Calculated properties

Crystal & Space group & Theory & Result \\
\hline
Fr3NaMn2Cl8 & P-3m1 & r2SCAN+U+rVV10 shifted to the HSE06 gap & RI at 589 nm (polarization ⊥ c) 1.67; refractive index along the c axis at 589 nm 1.70 \\
TlAgNpCl$_{6}$ & P-31c & r2SCAN+rVV10 shifted to the HSE06 gap & RI at 589 nm (polarization ⊥ c) 1.95; refractive index along the c axis at 589 nm 1.93 \\
natrochalcite-type NaNi$_{2}$Mo$_{2}$O$_{10}$H$_{3}$ & - & r2SCAN+U shifted to the HSE06 gap & RI at 589 nm (along b) 1.98; refractive index (589 nm, 17° from c) 1.98; refractive index at 589 nm in a direction 42° from the a axis 2.08 \\
SrLa$_{3}$Ni$_{2}$O$_{8}$ & Amm2 & r2SCAN+U shifted to the HSE06 gap & real part of the refractive index for E ∥ a at 589 nm 1.94; RI at 589 nm (along b) 1.86; refractive index along the c axis at 589 nm 2.28 \\
Bi$_{2}$MgVO$_{6}$ & P2$_{1}$/c & r2SCAN+U shifted to the HSE06 gap & refractive index (589 nm, 59° from c) 2.47; refractive index at 589 nm in a direction 25° from the a axis 2.59; RI at 589 nm (along b) 2.61 \\
Cu$_{2}$Ti$_{3}$P$_{6}$TeO$_{24}$ & R3 & r2SCAN shifted to the HSE06 gap & RI at 589 nm (polarization ⊥ c) 2.19; refractive index along the c axis at 589 nm 2.67 \\
CaMgTaN3 & P21/m & r2SCAN shifted to the HSE06 gap & refractive index at 589 nm in a direction 32° from the a axis 2.76; refractive index (589 nm, 33° from c) 2.80; RI at 589 nm (along b) 3.19 \\
Na$_{4}$Y$_{3}$InO$_{8}$ & R-3m & r2SCAN shifted to the HSE06 gap & RI at 589 nm (polarization ⊥ c) 1.88; refractive index along the c axis at 589 nm 1.79 \\